Calculated properties

DFT-PBEsol gives a 2D form of Ga4In2Se3S3 a mixing energy relative to isostructural In2SeS and Ga2SeS sheets of 8.969 meV/atom.